Simulation summary

| crystal | space group | case | method | result |
|---|---|---|---|---|
| strontium orthosilicate | I4/mmm | - | WC | modulus of rigidity (Hill average) 84.20 GPa; E_VRH 210.2 GPa; elastic constant C11 230.6 GPa; elastic constant C12 92.89 GPa; elastic constant C13 88.83 GPa |
| Ir₂Sc₄Li | R3̄m | - | PET-OMat-S (machine-learned potential) | modulus of rigidity (Hill average) 23.47 GPa; E_VRH 65.04 GPa; elastic constant C11 123.5 GPa; elastic constant C12 75.85 GPa; elastic constant C13 84.12 GPa; elastic constant C33 118.4 GPa |
| Cs2KHS2O8 | C2/m | - | MACE-MPA-0 (machine-learned potential) | modulus of rigidity (Hill average) 8.49 GPa; E_VRH 22.26 GPa; VRH Poisson's ratio 0.311; longitudinal wave velocity of the polycrystalline aggregate 3.077 km/s; transverse acoustic velocity v_T in polycrystalline form 1.610 km/s; θ_D from the mean sound velocity 204.5 K |
| Rh₂NbMg | Fm3̄m | - | PET-OMat-S (machine-learned potential) | modulus of rigidity (Hill average) 23.93 GPa; E_VRH 68.67 GPa; elastic constant C11 177.8 GPa; elastic constant C12 173.6 GPa; elastic constant C44 69.79 GPa; VRH Poisson's ratio 0.435 |
| GaTi₃Mg₂O₈ | R3̄m | - | SevenNet-0 (machine-learned potential) | modulus of rigidity (Hill average) 53.00 GPa; E_VRH 142.6 GPa; elastic constant C11 210.8 GPa; elastic constant C12 116.4 GPa; elastic constant C13 113.2 GPa; elastic constant C33 288.3 GPa |
| In₂YKCl₆ | R3 | - | MACE-MPA-0 (machine-learned potential) | modulus of rigidity (Hill average) 3.16 GPa; E_VRH 8.70 GPa; elastic constant C11 19.42 GPa; elastic constant C12 15.12 GPa; elastic constant C13 7.64 GPa; elastic constant C33 12.99 GPa |
| CdZnGe₂P₃As | P1 | - | MACE-MPA-0 (machine-learned potential) | modulus of rigidity (Hill average) 26.34 GPa; E_VRH 69.97 GPa; VRH Poisson's ratio 0.328; longitudinal wave velocity of the polycrystalline aggregate 4.777 km/s; transverse acoustic velocity v_T in polycrystalline form 2.415 km/s; θ_D from the mean sound velocity 285.3 K |
| Pt₉FeW₂ | P4/mmm | - | PET-OMat-S (machine-learned potential) | modulus of rigidity (Hill average) 87.51 GPa; E_VRH 233.9 GPa; elastic constant C11 329.7 GPa; elastic constant C12 193.0 GPa; elastic constant C13 197.5 GPa; elastic constant C33 313.2 GPa |
| NaLiNb2Te4 | P-3m1 | on the lattice of NaLiNb2Se4 | DFT-r2SCAN | modulus of rigidity (Hill average) 66.23 GPa; E_VRH 170.5 GPa; elastic constant C11 205.1 GPa; elastic constant C12 82.90 GPa; elastic constant C13 108.7 GPa |
| B₆NP₅ | Pmm2 | - | PET-MAD-S 1.6 (machine-learned potential) | modulus of rigidity (Hill average) 136.7 GPa; E_VRH 328.2 GPa; VRH Poisson's ratio 0.200; theoretical Vickers hardness (H_v, empirical model) 20.64 GPa; longitudinal wave velocity of the polycrystalline aggregate 10.98 km/s; transverse acoustic velocity v_T in polycrystalline form 6.722 km/s |
| MgSn₂PbTe₄ | Pmm2 | - | PET-OMAD-S (machine-learned potential) | modulus of rigidity (Hill average) 22.72 GPa; E_VRH 57.91 GPa; VRH Poisson's ratio 0.274; longitudinal wave velocity of the polycrystalline aggregate 3.311 km/s; transverse acoustic velocity v_T in polycrystalline form 1.847 km/s; θ_D from the mean sound velocity 195.9 K |
| Ca3Cu7MgZn | R-3m | R-3m order with 100% unlike pairs | PET-OMat-S (machine-learned potential) | modulus of rigidity (Hill average) 24.38 GPa; E_VRH 64.84 GPa; max. Γ phonon freq. (computed cell) 302.3 cm^-1; energy relative to the R3m ordering 0.381 meV/atom; VRH Poisson's ratio 0.330; longitudinal wave velocity of the polycrystalline aggregate 4.281 km/s |